Simulation summary

According to PBEsol on HSE06 geometries, a defect pair of tungsten incorporated on the hafnium sublattice and strontium incorporated on the hafnium sublattice (WHf–SrHf) in monoclinic HfO₂ (P2₁/c) (charge -2, spin 1, about C1 symmetry, nucleus: Hf with 7 O at 1.95 to 2.35 Å, 3.43 Å from the atom with the most spin) (remark: hardly checked against measurements for such a metal; the isotropic part lacks core polarization) has an isotropic ¹⁷⁷Hf hyperfine coupling a of 4.62 MHz and an axial ¹⁷⁷Hf hyperfine coupling b (A∥ = a + 2b) of 0.60 MHz.
According to HSE06, a defect pair of yttrium incorporated on the hafnium sublattice and tantalum incorporated on the hafnium sublattice (YHf–TaHf) in ordered Hf₀.₅Zr₀.₅O₂ (Pc) (polar orthorhombic phase, Hf and Zr in alternate (001) planes, charge +1, spin 1/2, about C1 symmetry, nucleus: Hf with 7 O at 2.09 to 2.28 Å, 2.12 Å from the atom with the most spin) (remark: a lower, rearranged state exists; the isotropic part lacks core polarization) has an isotropic ¹⁷⁷Hf hyperfine coupling a of -16.5 MHz and an axial ¹⁷⁷Hf hyperfine coupling b (A∥ = a + 2b) of -0.51 MHz.
At the r2SCAN on HSE06 geometries level, a defect pair of a silicon-on-hafnium antisite defect and nitrogen incorporated on the oxygen sublattice (SiHf–NO) in HfSiO₄ (I4₁/amd) (charge 0, spin 1/2, about Cs symmetry, nucleus: Hf with 7 O at 2.11 to 2.25 Å and 1 N at 2.41 Å, 2.41 Å from the atom with the most spin) (remark: the isotropic part lacks core polarization) shows an isotropic ¹⁷⁷Hf hyperfine coupling a of -13.7 MHz and an axial ¹⁷⁷Hf hyperfine coupling b (A∥ = a + 2b) of -0.68 MHz.